Calculated properties

At the DFT-LDA level, a neutral missing Cr atom (V<sub>Cr</sub>) in rhombohedral chromium trichloride (R-3) (calculated in a cell of 32 atoms) shows a net spin magnetization integrated over the cell of 18 μ_B and a largest local magnetic moment (spin contribution) of 3.092 μ_B. At the DFT (PBEsol) level, a neutral missing Pb atom (V<sub>Pb</sub>) in galena (lead sulphide) (Fm-3m) (calculated in a cell of 32 atoms) shows a computed HOMO-LUMO gap of 0.000 eV. At the DFT (PBE) level, a neutral missing Mo atom (V<sub>Mo</sub>) (site 2 of 2) in ordered W<sub>0.25</sub>Mo<sub>0.75</sub>N (P-3m1) (32-atom supercell, referenced to the pure elements) (remark: doubtful: it includes the strain energy of another functional's geometry) shows a formation enthalpy of -0.46 eV. At the PET-OMAD-S (machine-learned potential) level, HfWVC<sub>3</sub> (hafnium tungsten vanadium carbide) (P3m1) shows a bulk elastic modulus of 289 GPa.